4H-carborundum, B replacing C adjacent to Cl replacing C, 4H polytype, charge -1, spin 1/2, on the hexagonal site of C and the quasi-cubic site of C, about C1 symmetry, nucleus: C with 4 Si at 1.84 to 1.90 Å, 1.84 Å from the atom with the most spin / DD-PBE0 on HSE06 geometries / carbon-13 contact hyperfine coupling 35.8 MHz / b(¹³C) (where A∥ = a + 2b) 2.18 MHz / Voronoi spin population of the atom 0.034 electrons
C (carbon) (space group Fd3̄m), substitutional W impurity, charge 0, spin 1, about Td symmetry, nucleus: C with 4 C at 1.53 to 1.55 Å, 4.38 Å from the atom with the most spin, mean of 12 alike / r2SCAN on HSE06 geometries (remark: in a test radical the isotropic part was over 25% off the all-electron value) / carbon-13 contact hyperfine coupling 1.06 MHz / b(¹³C) (where A∥ = a + 2b) 0.22 MHz